At the r2SCAN level, tetragonal Cd2 In1 Li1 Te4(110) [I-4] shows an E<sub>surf</sub> of 0.40 J/m². According to r2SCAN, tetragonal Cu1 Fe1 Pt2(212) [P4/mmm] has an E<sub>surf</sub> of 2.01 J/m². At the r2SCAN level, the (111) surface of Na2CoAlO4 [P2/c] (no spin) shows an E<sub>surf</sub> of 1.51 J/m². According to r²SCAN+rVV10, rhombohedral In2 Sn1 Te1(01-12) [R3m] (remark: perhaps lowered by a distortion) has an E<sub>surf</sub> of 0.47 J/m². At the r2SCAN level, tetragonal Al1 Ir1 Mn1(100) [P4/mmm] shows an E<sub>surf</sub> of 2.03 J/m². According to r2SCAN, monoclinic B1 Li1 O2(001) [Cc] has an E<sub>surf</sub> of 0.99 J/m². At the r2SCAN level, tetragonal In1 Mn2 Sn1 Ti4(210) [P-4m2] shows an E<sub>surf</sub> of 1.65 J/m². At the r2SCAN level, tetragonal Ga1 Li1 S2(110) [I-42d] shows an E<sub>surf</sub> of 0.41 J/m². At the r2SCAN level, the (010) surface of B2O3 [Cmc21] shows an E<sub>surf</sub> of 0.67 J/m². When B2O3 (phase not stated) is measured, the mean surface energy is 0.096 J/m² (solid). At the r2SCAN level, the (11-20) surface of BeW2N4 [R3m] shows an E<sub>surf</sub> of 3.17 J/m². According to r2SCAN, orthorhombic Au2 Hf4 Pt1 Si1(210) [Amm2] has an E<sub>surf</sub> of 1.55 J/m². At the r²SCAN+rVV10 level, monoclinic S2 Te1(100) [C2] shows an E<sub>surf</sub> of 0.16 J/m².